When SrCaWO5 [No. 1] is calculated with mBJ, the theoretical band gap is 4.51 eV.

We ran DFT-r2SCAN on ordered Hg0.5Zn0.5O [No. 141] and found that its volume is 12.3 Å³ per atom.

When NiAu5In4 [No. 12] is calculated with r2SCAN+rVV10, the formation energy is -0.18 eV per atom.

When Li2HgSiSTe3 [Cm] is calculated with DFT-PBEsol, the lowest optical phonon at the zone centre (negative if imaginary) is 32.88 cm⁻¹.

We ran DFT-PBEsol on BeMn2Se2Te [No. 156] (remark: not the ground state) and found that its volume is 23.9 Å³ per atom.

We ran SCAN+rVV10 on CaZnSi [No. 187] and found that its formation energy is -0.46 eV per atom.

When Pb4MgSe2Te3 [No. 107] is calculated with LC-ωPBE+SOC, the theoretical smallest direct gap is 2.884 eV.

We ran DFT-HSE06 on Sc2CuC2 [No. 12] (-3% uniaxial strain along [001]) and found that its density of states within about 0.2 eV of the Fermi level is 0.172 states/eV per atom.

We ran DFT-HSE06 on In2SnAs [No. 194] and found that its elastic constant C33 is 92.45 GPa, its elastic constant C44 is 27.57 GPa, its Poisson's ratio (Hill average) is 0.288, its longitudinal speed of sound in a polycrystal is 3.532 km/s, its transverse speed of sound in a polycrystal is 1.927 km/s and its elastic Debye temperature is 216.5 K.

When Co9ZnGa2 [No. 123] (at 12 GPa) is calculated with DFT-r2SCAN, the density of states within about 0.4 eV of the Fermi level is 0.926 states/eV per atom, the spin polarisation near the Fermi level is -75.95 % and the largest spin moment on one atom is 1.735 μB.

When InSbSe2 [No. 166] is calculated with DFT-r2SCAN, the volume is 27.2 Å³ per atom.

We ran DFT (LDA) on Mo7Ni [Im-3m] (on the lattice of Ta7Ni) and found that its magnetic moment is 0.00 μB per atom.